Computed values

At the r2SCAN+rVV10 level, C2H10Li2N2O8S2 (C2/c) shows an average Bader charge of Li of 0.90 e, an average Bader charge of C of 0.29 e, an average Bader charge of O of -1.45 e, an average Bader charge of N of -1.15 e, an average Bader charge of H of 0.34 e and an average Bader charge of S of 4.07 e.
At the DFT-r2SCAN level, Ga4Pd6Y (P-6m2) shows an average Bader charge of Y of 1.81 e, an average Bader charge of Pd of -0.57 e and an average Bader charge of Ga of 0.40 e.
According to r2SCAN+rVV10, Hg3SbI3 (Pm) has an average Bader charge of Hg of 0.21 e, an average Bader charge of Sb of 0.40 e and an average Bader charge of I of -0.34 e.
According to r2SCAN+rVV10, NpI2Br2 (P2/m) has an average Bader charge of Np of 2.01 e, an average Bader charge of I of -0.42 e and an average Bader charge of Br of -0.58 e.
At the DFT-r2SCAN level, InPdPu (P63/mmc) shows an average Bader charge of Pu of 0.94 e, an average Bader charge of Pd of -0.96 e and an average Bader charge of In of 0.02 e.
At the DFT-r2SCAN level, AlZn4Cu3 (C2/m) shows an average Bader charge of Cu of -0.55 e, an average Bader charge of Zn of 0.07 e and an average Bader charge of Al of 1.39 e.
According to DFT-r2SCAN, Al2Au8Cu3 (Cmmm) has an average Bader charge of Cu of 0.35 e, an average Bader charge of Au of -0.65 e and an average Bader charge of Al of 2.08 e.
At the DFT-r2SCAN level, K2NaO8 (P-1) shows an average Bader charge of K of 0.90 e, an average Bader charge of Na of 0.90 e and an average Bader charge of O of -0.34 e.
At the DFT-r2SCAN level, SrTeO4 (P2/c) shows an average Bader charge of Sr of 1.68 e, an average Bader charge of Te of 3.37 e and an average Bader charge of O of -1.26 e.
At the r2SCAN+U level, CrAg2F7 (C2/c) shows an average Bader charge of Ag of 1.12 e, an average Bader charge of Cr of 2.29 e and an average Bader charge of F of -0.65 e.
At the DFT-r2SCAN level, TiK2F6 (P63mc) shows an average Bader charge of K of 0.91 e, an average Bader charge of Ti of 2.52 e and an average Bader charge of F of -0.73 e.
At the r2SCAN+rVV10 level, LaLiTe (P-6m2) shows an average Bader charge of Li of 0.83 e, an average Bader charge of La of 0.92 e and an average Bader charge of Te of -1.73 e.
According to r2SCAN+rVV10, CeTe2Br2 (C2/m) has an average Bader charge of Ce of 1.85 e, an average Bader charge of Te of -0.29 e and an average Bader charge of Br of -0.64 e.
At the DFT-r2SCAN level, IrYGe2 (Immm) shows an average Bader charge of Y of 1.75 e, an average Bader charge of Ir of -1.42 e and an average Bader charge of Ge of -0.17 e.
According to r2SCAN+U, UNa5O5 (C2/m) has an average Bader charge of Na of 0.85 e, an average Bader charge of U of 2.72 e and an average Bader charge of O of -1.40 e.
According to DFT-r2SCAN, Ni4Pd5 (Immm) has an average Bader charge of Ni of 0.28 e and an average Bader charge of Pd of -0.23 e.
According to DFT-r2SCAN, La3TeO6Cl3 (P63/m) has an average Bader charge of La of 2.21 e, an average Bader charge of Te of 3.29 e, an average Bader charge of Cl of -0.75 e and an average Bader charge of O of -1.28 e.
At the r2SCAN+rVV10 level, TaGaBr6 (C2/m) shows an average Bader charge of Ga of 0.77 e, an average Bader charge of Ta of 2.26 e and an average Bader charge of Br of -0.50 e.
At the DFT-r2SCAN level, CoZrSc2 (P4/mmm) shows an average Bader charge of Sc of 1.27 e, an average Bader charge of Zr of -0.66 e and an average Bader charge of Co of -1.89 e.
At the DFT-r2SCAN level, WB4 (P63/mmc) shows an average Bader charge of W of 1.01 e and an average Bader charge of B of -0.25 e.
At the r2SCAN+U level, FeNiZnF6 (P42nm) shows an average Bader charge of Zn of 1.53 e, an average Bader charge of Ni of 1.51 e, an average Bader charge of Fe of 1.61 e and an average Bader charge of F of -0.78 e.
According to r2SCAN+rVV10, C10H9NO4 (P-1) has an average Bader charge of C of 0.18 e, an average Bader charge of H of 0.15 e, an average Bader charge of O of -0.87 e and an average Bader charge of N of 0.35 e.
According to DFT-r2SCAN, TiNaSe2 (R-3m) has an average Bader charge of Na of 0.85 e, an average Bader charge of Ti of 1.63 e and an average Bader charge of Se of -1.24 e.
At the DFT-r2SCAN level, Pt6Mg5Y (P2/m) shows an average Bader charge of Y of 1.71 e, an average Bader charge of Mg of 1.62 e and an average Bader charge of Pt of -1.63 e.